DFT results

Within hybrid DFT (HSE06), F on O's site next to Hf on Al's site in alpha-Al2O3 (space group R-3c) (charge -1, spin 1/2, about C1 symmetry, nucleus: Al with 5 O at 1.81 to 2.05 Å, 2.68 Å from the atom with the most spin) is found to have a quadrupole coupling eQVzz/h of ²⁷Al of -9.96 MHz, a field-gradient asymmetry η of 0.35, a net spin on the atom (in its Voronoi cell) of 0.123 electrons, a net s spin on the atom (in its PAW sphere) of 0.024 electrons, a net p spin on the atom (in its PAW sphere) of 0.032 electrons and a net d spin on the atom (in its PAW sphere) of 0.011 electrons. Within hybrid DFT (HSE06), substitutional Zn on the Al site in AlN (charge 0, spin 1/2, about C3v symmetry, nucleus: Al with 4 N at 1.89 to 1.90 Å, 2.89 Å from the atom with the most spin) is found to have a quadrupole coupling eQVzz/h of ²⁷Al of 1.33 MHz, a field-gradient asymmetry η of 0.00, a net spin on the atom (in its Voronoi cell) of -0.003 electrons, a net s spin on the atom (in its PAW sphere) of 0.001 electrons, a net p spin on the atom (in its PAW sphere) of -0.001 electrons and a net d spin on the atom (in its PAW sphere) of -0.001 electrons.